crystal & space group & system & functional & remark & result \\
\hline
Ni2Ru3Mo & Amm2, no. 38 & (010) slab, 5.3 Å thin film & DFT (PBEsol) & - & mean nearest-neighbour distance 2.451 angstrom; separation of the film's two opposite outermost atomic planes 3.887 angstrom; shortest interatomic distance 2.410 angstrom \\
Ga2Mg3GeO8 & Cm, no. 8 & neutral magnesium-on-gallium antisite (Mg(Ga)) (site 2 of 2), relative to the pure elements, supercell of 28 atoms & optPBE-vdW & doubtful: it includes the strain energy of another functional's geometry & formation enthalpy 0.05 eV \\
ordered LaLuTeSe0.5S0.5 & P2/m, no. 10 & - & DFT-LDA & doubtful: it includes the strain energy of another functional's geometry & E_form -1.63 eV/atom \\
ordered Hf1.5Zr3Ti1.5FeSe2 & P31m, no. 157 & - & PET-OMat-S (machine-learned potential) & - & average volume per atom 18.5 Å³/atom \\
Bi3Yb4 & I-43d, no. 220 & neutral ytterbium-on-bismuth antisite (Yb(Bi)), 28-site supercell, μ_Yb at the Yb-rich limit & DFT (PBEsol) & doubtful & formation enthalpy 1.10 eV \\
Bi2SnGa2 & I4/mmm, no. 139 & indium-for-tin substitution (In(Sn)), 1 out of 5 & DFT (PBEsol) & - & density of states within about 0.4 eV of the Fermi energy 0.526 states/eV per atom \\
ordered ZrTe0.75Se0.25 & Pm, no. 6 & - & DFT (r2SCAN) & - & average volume per atom 23.8 Å³/atom \\
YScAgCu & - & (110) film, about 10 Å thick, with Lu for the outermost Y & HSE12 & - & calculated electronic band gap 0.00 eV \\
Nb3TiSi2 & Fmm2, no. 42 & - & mBEEF & - & density of states within about 0.4 eV of the Fermi energy 0.653 states/eV per atom; energy of mixing ΔE_mix (reference states: Ti2Si and Nb2Si, both in space group I4/mcm) -12.17 meV per atom \\
NiPtSb4 & P2/m, no. 10 & - & AM05 & - & density of states within about 0.4 eV of the Fermi energy 0.372 states/eV per atom \\
Al7Ni2Co5 & P-1, no. 2 & neutral aluminum-on-cobalt antisite (Al(Co)) (site 1 of 3), relative to the pure elements, supercell of 28 atoms & DFT (PBEsol) & doubtful: it relaxed to a cell whose proportions differ from the given one's by over 8% & formation enthalpy 1.57 eV \\
NpAsS & P4/nmm, no. 129 & (100) slab, 7.6 Å thin film & DFT (r2SCAN) & - & surface formation energy 1.07 J m⁻² \\